Computed values

## H-terminated Si(110) except at the reaction site, reaction C2H2(g) → C2H2* (addition to dangling bonds; one C atom bonds to each site) at two top atoms that face each other across a trough (bare Ge and bare Ge), 1.25 nm² simulation cell
r2SCAN+rVV10 results
shorter of the two new C-Ge bond distances in the product: 1.97 Å
product C–Ge distance for the longer of the two bonds formed in the reaction: 1.97 Å